Formula, Space group, Case, Theory, Remark, Result
cubic Ag, No. 225, "Ru diffusing by the vacancy mechanism, substituting for Ag, as a complex with a vacant Ag site", optB86b-vdW on r2SCAN geometries, not checked against measurements, migration barrier (in all three dimensions) 1.31 eV; top of the highest hop in which the guest moves (above the lowest guest-vacancy pair) 1.31 eV; solute-vacancy binding energy (positive if they attract) 0.04 eV
elementary step Si₃H₈* → SiH₃SiH₂* + SiH₃* on NiSi(111) (Ni/Si termination) precovered with 1.9 Cp per nm², -, simulation cell of 1.54 nm² in the surface plane, rev-vdW-DF2, -, Si-Si distance in the transition state (breaking bond) 2.82 Å; magnitude of the transition state's imaginary frequency (rigid slab) 92 cm-1; net Bader charge on the adsorbate in the transition state -0.59 e; zero-point correction to the forward barrier -0.08 eV
hexagonal C1 Mo1, No. 187, Ti diffusing interstitially, r²SCAN, -, Bader charge of Ti (at the transition state) 0.89 e; magnetic moment of Ti (at the transition state) 0 μB; relaxation volume (at the transition state) 18.9 Å³; shortest Ti-C distance (at the transition state) 1.96 Å; shortest Ti-Mo distance (at the transition state) 2.24 Å
OH-terminated α-cristobalite SiO₂(101) with 4.9 single Si-OH groups per nm², -, "band of the Si-O stretch of OH bonded to Hf and Si (one mode per cell) at the reacting site after the step O-HfCl3* + H2O2 → O-HfCl2(OOH)* + HCl (earlier: HfCl4 binds at O-H and loses Cl as HCl), lateral cell size 1.6 nm²", GGA-PBEsol, the product may have lower forms, mean length of the stretching bonds 1.688 Å
cubic Y₂O₃, No. 206, "N dopant on an O site (N_O), N↑ − N↓ equivalent to 0 μB at q = +1 and 1 μB at q = 0", DD-r2SCAN, one charge is never the lowest (negative U); the spin is unsure; a lower electronic state was found; such values missed their lab check, "relaxation energy (charge +1, from the geometry of charge 0) 2.13 eV; relaxation energy (charge 0, from the geometry of charge +1) 4.66 eV"
amorphous Ga2O3, -, "Ga atom (bonded to 5 O; 2.94 Å from the defect) at an O vacancy with one H 2.3 Å away (charge -1; as H on metal; the missing O was bonded to 3 Ga; the metals nearest to the vacant site are Ga at 1.0 Å, Ga at 1.7 Å, Ga at 3.0 Å, Ga at 3.5 Å and Ga at 3.6 Å)", r²SCAN, "not checked against measurements; a learned potential made the glass; metals trap two of the electrons; includes a lasting rearrangement of the glass; without the cell's charged background, about 0.2 eV higher per unit of positive charge; with the core hole its sign may differ", initial-state Ga 1s binding-energy shift (relative to its element's mean in the defect-free film) -0.13 eV; initial-state Ga 1s binding-energy shift (relative to the same atom without the defect) -0.41 eV
gas-phase protolysis Hf(N(CH₃)₂)4 + H₂O₂ → Hf(N(CH₃)₂)3(OOH) + HN(CH₃)₂, -, -, ωB97X-D3(BJ), -, reaction entropy at 298 K and 1 bar 2.5 J/(mol K); zero-point contribution to the reaction enthalpy 7.1 kJ/mol
Ir_i in amorphous TiSi₂O₆, -, "charge +3, Fermi level at the gap centre, ⟨lowest-energy site⟩ averaged over the simulation cells", DD-PBE0 on r2SCAN geometries, not checked against measurements; a learned potential made the glass; the glass settled further in some cells, solution energy (against a free Ir atom) -2.44 eV